First-principles data

| crystal | space group | case | theory | remark | CBM effective mass [m_0] |
|---|---|---|---|---|---|
| trigonal AgScP2S6 | P-31c | atomically thin sheet, thickness of 2 layers | PBE+D3(BJ) | - | 2.31 |
| hexagonal boron nitride | P-6m2 | atomically thin sheet, 1L | non-SCC DFTB+LJ (tight binding) | - | 0.53 |
| triclinic InAl3B2N6 | P1 | - | PBE+D3(BJ) | - | 0.44 |
| monoclinic LiNaSi4N6 | Cm | - | GGA-PBE | - | 0.45 |
| MgCd2ZnS4 | P3m1 | - | GLLB-SC | - | 0.21 |
| trigonal ZrSSe | P3m1 | atomically thin sheet, thickness of 5 layers | rev-vdW-DF2 | - | 0.43 |
| Sc3In2N5 | C2/m | - | rev-vdW-DF2 | - | 0.52 |
| InS | P63/mmc | sheet, 3 layers | r2SCAN+D3(BJ) | - | 0.22 |
| orthorhombic Ga2AgNaBr8 | Amm2 | - | PBE+D3(BJ) | - | 0.50 |
| Na4MgTe2Br2 | I4/mmm | - | GGA-PBE | - | 0.32 |
| cubic Cs4Br3Cl | Im-3m | - | GGA-PBEsol | - | 0.30 |
| rhombohedral AgCuNa6O4 | R-3 | - | PBE+U | - | 0.68 |
| orthorhombic Al4GaP3As2 | Imm2 | - | revPBE | doubtful | 0.35 |
| 2H-gallium(II) sulfide | - | atomically thin sheet, thickness of 2 layers | DFT-LDA | - | 0.55 |
| Na3LiCu4O4 | Imm2 | - | PBEsol+U | - | 0.66 |
| triclinic W2CuLiNaO8 | P1 | - | LDA+U | - | 1.25 |